- LaYTi2S6 (space group P2_1/m, #11): hybrid DFT (HSE06) calculated bandgap energy 1.82 eV
- BaLaInHfO6 (space group Pc, #7): DFT (r2SCAN) bulk modulus B 158 GPa
- Cu3NbO6 (space group Ia-3): DFT (r2SCAN) maximum local magnetic moment 0.63 μB
- (015) Mn4FeCo3 surface (space group Immm, #71): DFT (r2SCAN) surface energy σ 2.27 J/m2
- (01-12) LiMg4SbTe3 surface (space group R3m, #160): r2SCAN+rVV10 (remark: may be polar) surface energy σ 0.54 J/m2
- Al4Mo2O9 (space group P-3c1, #165): hybrid DFT (HSE06) maximum local magnetic moment 1.26 μB, volume magnetization μ0M 0.00 T
- ordered Hf0.2Ti0.8N (space group I4/m, #87): DFT (r2SCAN) heat of formation -1.91 eV per atom
- Ca3SiO4(O2) (space group P2_1, #4), spin polarization neglected: r2SCAN+rVV10 V/N 12.6 Å^3/atom
- Zr24SbO47 (space group P1): DFT (r2SCAN) heat of formation -3.59 eV per atom
- NaTi3Ru3AlTe (space group I-4m2, #119): DFT (r2SCAN) total magnetic moment per atom 0.00 μB/atom
- Ti2TcFe (space group Fm-3m, #225): DFT (r2SCAN) bulk modulus B 170 GPa
- ScMn2 (space group Cmcm, #63): DFT (r2SCAN) volumetric mass density 5.12 g/cm^3, energy relative to the most stable decomposition products 7 meV atom⁻¹, crystal binding energy relative to isolated atoms 3.63 eV per atom, total density of states (TDOS) at EF 0.76 per eV per atom
- Sc4N3Br (space group R-3m, #166): DFT (r2SCAN) heat of formation -1.86 eV per atom
- CsIn2Te4 (space group P-1): hybrid DFT (HSE06) calculated Eg (direct) 1.61 eV
- BaCaGeO4 (space group Pnma, #62): hybrid DFT (HSE06) calculated Eg (direct) 5.17 eV
- KBaBi2Nb3O12 (space group Cm, #8): DFT (r2SCAN) volumetric mass density 6.66 g/cm^3, crystal binding energy relative to isolated atoms 5.75 eV per atom
- Mn3Fe2Si3 (space group P6_3/mcm, #193): DFT (r2SCAN) total magnetic moment per atom 1.61 μB/atom
- LiFeO2 (space group P63mc), (0001) surface: DFT (r2SCAN) (remark: may be polar) surface energy σ 1.05 J/m2
- Sc2O2Se (space group P-3m1, #164): DFT (r2SCAN) rigidity modulus 77 GPa, E-modulus 194 GPa
- (001) WRe5Ga6Si6 surface (space group Pmm2, #25): RPBE RPBE E_ads(CO, molecular) -0.27 eV
- Mg4CdIn4Ga2O8(PO4)4 (space group C2/m, #12): r2SCAN+rVV10 heat of formation -2.40 eV per atom
- KErS2 (space group R-3m, #166): hybrid DFT (HSE06) (remark: 4f levels left out) calculated bandgap energy 3.30 eV
- CsPd5SnTe2 (space group P4/mmm, #123): a learned potential, on a structure that the potential relaxed and DFT didn't V_MLIP (MLIP-relaxed geometry, not DFT-relaxed) 22.37 Å^3/atom, MLIP formation energy (MLIP-relaxed structure, no DFT relaxation) -0.645 eV per atom, ΔE_MLIP vs. competing phases (MLIP-relaxed, not DFT-relaxed) 1 meV atom⁻¹
- (0001) YMgSi2Te6 surface (space group R3, #146): r2SCAN+rVV10 surface energy σ 0.15 J/m2
- Al2CS (space group P-3m1, #164): r2SCAN+rVV10 volumetric mass density 2.64 g/cm^3, energy relative to the most stable decomposition products -27 meV atom⁻¹, crystal binding energy relative to isolated atoms 5.30 eV per atom
- Mn7Si2B6 (space group I-4m2): DFT (r2SCAN) volumetric mass density 6.29 g/cm^3, energy relative to the most stable decomposition products 36 meV atom⁻¹, crystal binding energy relative to isolated atoms 4.99 eV per atom, total density of states (TDOS) at EF 0.25 per eV per atom
- Zr9N10 (space group P6_3/mmc, #194): DFT (r2SCAN) V/N 12.2 Å^3/atom
- NbGe2 (space group Fddd, #70), oxygen interstitial defect: DFT (r2SCAN) (remark: in a cell of 18 atoms) single-atom oxygen binding energy in the host 0.52 eV, relaxation volume of one O interstitial 16.1 Å^3
- Be3VN3 (space group P-6m2), neutral N vacancy: DFT (r2SCAN) vacancy-induced change in total magnetic moment 1 μB
- AuAlS2 (space group R-3m, #166): r2SCAN+rVV10 bulk modulus B 91 GPa
- (11-20) Ti3Pt2C2 surface (space group R-3m, #166), slab: large: DFT (r2SCAN) E_ads(F) from r2SCAN -2.83 eV
- Nb11RuSi24 (space group C2, #5): DFT (r2SCAN) V/N 14.6 Å^3/atom